Computed values

OH-terminated amorphous SiO$_{2}$ (4.1 OH nm⁻²), reaction C4H10O3P* + H* → BuPO3H2 at a full inhibitor layer of butylphosphonic acid (bound by BuPO3H2 + OH* → PC4H10O3* + H2O; 3.4 per nm²), A = 1.45 nm² per cell by transition-state theory on rev-vdW-DF2//r2SCAN+rVV10 (remark: r2SCAN+rVV10 missed its lab check on layers' densities and losses; one patch of a glass that a learned potential made; other bonds change too; the loss may only thin the layer; the slab has a lower form) → log10(r$_{net}$ / s⁻¹) per site at 150 °C, competing reactions neglected -20.2, log10(r$_{net}$ / s⁻¹) per site at 250 °C, competing reactions neglected -12.3, log10(r$_{net}$ / s⁻¹) per site at 350 °C, competing reactions neglected -6.9, log10(r$_{net}$ / s⁻¹) per site at 450 °C, competing reactions neglected -3.1